Simulation summary

HISS predicts that Sr$_{3}$Pb$_{3}$Sn$_{2}$O$_{2}$ [R$\bar{3}$m] (SL with (m, n) = (1, 1)) has an average DOS within approximately ±0.4 eV of the Fermi level of 0.203 states/eV per atom, a polycrystalline shear modulus in the Voigt-Reuss-Hill approximation of 29.44 GPa, a Young's modulus (Voigt–Reuss–Hill average) of 74.52 GPa, a ν (Hill average) of 0.266, a longitudinal sound speed in the polycrystalline material of 3.551 km s⁻¹ and a polycrystalline shear wave velocity of 2.006 km s⁻¹.
DFT-PBEsol predicts that LiScS$_{2}$ [P3m1] has an average electron effective mass of 0.62 mₑ.
hybrid DFT (HSE06) gives RbZnP [P6$_{3}$/mmc] an orientationally averaged effective hole mass (harmonic average) of 0.227 mₑ.
DFT-PBEsol gives YLu [P-3m1] (2 + 2 superlattice) an E$_{form}$ of 0.01 eV per atom.
DFT (r2SCAN) predicts that BAl2PSb2 [Imm2] has a mean atomic volume of 22.4 Å3/atom.
hybrid DFT (HSE06) gives BaSr2TeSeS [P1] (1 + 1 superlattice) a mean atomic volume of 33.9 Å3/atom.
PET-OMat-S (machine-learned potential) gives ordered MnFe$_{2}$Si$_{0.5}$Ge$_{0.5}$ [P4/mmm] (SL with (m, n) = (1, 1)) a polycrystalline shear modulus in the Voigt-Reuss-Hill approximation of 68.46 GPa, a Young's modulus (Voigt–Reuss–Hill average) of 180.3 GPa, a C11 of 214.3 GPa, a C12 of 144.1 GPa, a C13 of 141.6 GPa and a C33 of 197.9 GPa.
DFT-PBEsol gives CrB [Cmcm] an E$_{form}$ of -0.58 eV per atom. Experimentally, CrB (Cmcm) has a formation enthalpy of -75.4 kJ/mol (orthorhombic).
DFT-PBEsol gives Ga2SbAs [P3m1] (2 + 2 superlattice) a computed electronic band gap of 0.00 eV. Measurements on GaAs0.5Sb0.5 (alloy, F-43m) find a band gap of 0.81 eV.
r2SCAN+rVV10 gives TaSnS3Se [Pmc21] an E$_{form}$ of -0.65 eV per atom.
rigid-ion Morse (force field) gives ordered Sn$_{0.5}$Si$_{0.5}$O$_{2}$ [I$\bar{4}$m2] a polycrystalline shear modulus in the Voigt-Reuss-Hill approximation of 38.62 GPa, a Young's modulus (Voigt–Reuss–Hill average) of 109.0 GPa, a C11 of 335.5 GPa, a C12 of 148.1 GPa, a C13 of 157.2 GPa and a C33 of 269.9 GPa.
TASK gives Ba$_{2}$MgCu$_{3}$Sb$_{4}$ [P$\bar{4}$m2] an average DOS within approximately ±0.4 eV of the Fermi level of 0.121 states/eV per atom.